Simulation summary

crystal  space group  system  theory  remark  result
B2 ZrRu  -  -  r2SCAN meta-GGA  -  density of states within about 0.2 eV of the Fermi energy 0.256 states/eV per atom; average Fermi velocity 7.460 10⁵ m/s; G_Hill 88.83 GPa; E_VRH 231.1 GPa; c11 363.4 GPa; c12 108.5 GPa
Rh2Cu  I4/mcm  +1.5% biaxial strain in the (100) plane, other dimensions held  DFT (PBE)  -  density of states within about 0.2 eV of the Fermi energy 1.357 states/eV per atom; near-EF spin polarization -20.28 %; largest atomic spin magnetic moment 0.894 μ_B; elastic strain energy 6.751 meV per atom; average in-plane stress (tensile positive) 5.208 GPa
Nb2FePt3  R-3m  -  DFT (PBEsol)  not the ground state  density of states within about 0.2 eV of the Fermi energy 1.298 states/eV per atom; near-EF spin polarization -16.97 %; largest atomic spin magnetic moment 2.291 μ_B
GaBAsSb  R3m  -  optB88-vdW  -  density of states within about 0.2 eV of the Fermi energy 0.407 states/eV per atom